Computed values

r²SCAN predicts that the (102) surface of CaAg6Ga2 (P4/mmm) (remark: on (102), N nearest to Ca and Ga, H to Ga) has a r2SCAN activation energy for NH₃ dissociation from the gas phase of 0.58 eV, an energy barrier for NH₃ dissociation from the molecularly adsorbed state (r²SCAN) of 1.45 eV and a NH₃ dissociation TS energy (r2SCAN) of 0.581 eV. r²SCAN predicts that cubic Li₁₅Pb₄ (111) (I4̄3d) (remark: on the Li3Pb side of (111), with the saddle 0.02 eV below the gas) has a r2SCAN activation energy for NH₃ dissociation from the gas phase of 0.00 eV. r²SCAN predicts that orthorhombic Ni₄P₄Y₃ (121) (Immm) (remark: on (121), N next to Y, H to Ni and Y) has a r2SCAN activation energy for NH₃ dissociation from the gas phase of 0.11 eV, an energy barrier for NH₃ dissociation from the molecularly adsorbed state (r²SCAN) of 1.16 eV, a NH₃ dissociation TS energy (r2SCAN) of 0.115 eV and a r2SCAN dissociative adsorption energy of NH₃ (adjacent fragments) of -0.40 eV. r²SCAN gives tetragonal B₂Co₂Zr (001) (I4/mmm) (remark: on the B side of (001), with the saddle 0.30 eV below the gas) a r2SCAN activation energy for NH₃ dissociation from the gas phase of 0.00 eV. r²SCAN gives the (001) surface of Mo12GeSi3 (Pmmm) (remark: on the Mo2Ge side of (001), with the saddle 0.48 eV below the gas) a r2SCAN activation energy for NH₃ dissociation from the gas phase of 0.00 eV. r²SCAN gives the (10-10) surface of AuGaO2 (P63/mmc) (remark: on (10−10), with the saddle 0.17 eV below the gas) a r2SCAN activation energy for NH₃ dissociation from the gas phase of 0.00 eV. r²SCAN predicts that the (111) surface of fcc Ca (Fm-3m) (remark: on (111)) has a r2SCAN activation energy for NH₃ dissociation from the gas phase of 0.25 eV, an energy barrier for NH₃ dissociation from the molecularly adsorbed state (r²SCAN) of 0.97 eV, a NH₃ dissociation TS energy (r2SCAN) of 0.248 eV and a r2SCAN dissociative adsorption energy of NH₃ (adjacent fragments) of -2.33 eV. r²SCAN gives orthorhombic Ga₂GdNi (131) (Cmmm) (remark: on (131), with the saddle 0.06 eV below the gas) a r2SCAN activation energy for NH₃ dissociation from the gas phase of 0.00 eV. r²SCAN predicts that cubic Cu₂InZr (110) (Fm3̄m) (remark: on (110), with the saddle 0.27 eV below the gas) has a r2SCAN activation energy for NH₃ dissociation from the gas phase of 0.00 eV. r²SCAN gives orthorhombic B₂Ni₅Zr (103) (Immm) (remark: on (103), with the saddle 0.43 eV below the gas) a r2SCAN activation energy for NH₃ dissociation from the gas phase of 0.00 eV. r²SCAN gives the (100) surface of TmCoC2 (Amm2) (remark: on (100), with the saddle 0.56 eV below the gas) a r2SCAN activation energy for NH₃ dissociation from the gas phase of 0.00 eV. r²SCAN predicts that antiperovskite AlCGd₃ (100) (remark: on the Gd2C side of (100), with the saddle 0.14 eV below the gas) has a r2SCAN activation energy for NH₃ dissociation from the gas phase of 0.00 eV.